Computed values

DFT (r2SCAN) gives a Ga atom (bonded to 4 O; 2.78 Å from the defect) at an O vacancy (charge 0; the missing O was bonded to 3 In and 1 Ga; nearest metals In at 1.5 Å, In at 2.1 Å, In at 2.4 Å, Ga at 2.8 Å and In at 3.7 Å) in InGaZnO4 (amorphous, quench rate = 270 K/ps) (remark: not checked against measurements; a learned potential made the glass; with the core hole its sign may differ) a Ga 1s BE shift (initial state only) vs. mean Ga BE of the defect-free film of 0.43 eV and a ΔE_B(Ga 1s, initial state) with respect to the same site in the defect-free cell of -0.17 eV.